Compound & System & Theory & Remark & Initial-state contribution to the Zn 1s binding energy shift from the average over Zn atoms in the defect-free film [eV] & Zn 1s BE shift (initial state only, same atom, defective minus pristine) [eV] \\
\hline
a-InGaZnO4 obtained at a quenching rate of 270 K ps⁻¹ & Zn atom (bonded to 4 O; 3.23 Å from the defect) at an O vacancy (charge +2; the missing O was bonded to 1 In, 1 Ga and 2 Zn; nearest metals In at 2.4 Å, Zn at 2.4 Å, Ga at 2.6 Å, Zn at 3.0 Å and Zn at 3.2 Å) & r2SCAN meta-GGA & not checked against measurements; a learned potential made the glass; without the cell's charged background, about 0.2 eV higher per unit of positive charge; with the core hole its sign may differ & 0.23 & 0.34 \\